Al1 Ru1 Sc1 Zr1 in P4mm by r²SCAN → bulk resistivity times mean free path along the axis where the product is largest 54.0 ×10⁻¹⁶ Ω m²
Ba1 Cd2 F7 in I4/mmm by r²SCAN → bulk resistivity times mean free path along the axis where the product is largest 48.3 ×10⁻¹⁶ Ω m², charge-current spin polarization Pj -100 %
Ti8NiSn2 in Cm by r²SCAN → bulk resistivity times mean free path along the axis where the product is largest 62.4 ×10⁻¹⁶ Ω m², charge-current spin polarization Pj -30 %
Al1 Cu5 Zn1 in Cmcm by r²SCAN → bulk resistivity times mean free path along the axis where the product is largest 10.8 ×10⁻¹⁶ Ω m²
Ir1 Ru1 W2 in Pmma by r²SCAN → bulk resistivity times mean free path along the axis where the product is largest 7.70 ×10⁻¹⁶ Ω m²
Ba1 La1 Mg17 in R3m by r²SCAN → bulk resistivity times mean free path along the axis where the product is largest 27.7 ×10⁻¹⁶ Ω m²
Mg1 Sb1 Zr1 in P4/nmm by r²SCAN → bulk resistivity times mean free path along the axis where the product is largest 411 ×10⁻¹⁶ Ω m²
Ag1 In2 Y1 in I4/mmm by r²SCAN → bulk resistivity times mean free path along the axis where the product is largest 30.5 ×10⁻¹⁶ Ω m²
MgAu5Bi in P4/mmm by r²SCAN → bulk resistivity times mean free path along the axis where the product is largest 14.5 ×10⁻¹⁶ Ω m²
Rh6 Si4 Y1 in P-6m2 by r²SCAN → bulk resistivity times mean free path along the axis where the product is largest 21.3 ×10⁻¹⁶ Ω m²
Pd4 Si1 Sn1 in Pnma by r²SCAN → bulk resistivity times mean free path along the axis where the product is largest 26.5 ×10⁻¹⁶ Ω m²
C1 N1 O1 Zr6 in P42nm by r²SCAN → bulk resistivity times mean free path along the axis where the product is largest 29.4 ×10⁻¹⁶ Ω m²
V2Ni4Pt3 in P-1 by r²SCAN → bulk resistivity times mean free path along the axis where the product is largest 14.7 ×10⁻¹⁶ Ω m², charge-current spin polarization Pj 0.0 %
Nb2 Pd1 Si2 in C2/m by r²SCAN → bulk resistivity times mean free path along the axis where the product is largest 58.4 ×10⁻¹⁶ Ω m²
Pt2 Sc1 Sn1 in Cmcm by r²SCAN → bulk resistivity times mean free path along the axis where the product is largest 34.2 ×10⁻¹⁶ Ω m²
Ti3In in I4/mmm by r²SCAN → bulk resistivity times mean free path along the axis where the product is largest 43.0 ×10⁻¹⁶ Ω m²